{"formula": "Ta48MnSi15", "sg": "P1", "xc": "r²SCAN", "mean atomic volume [Å³/atom]": 16.9}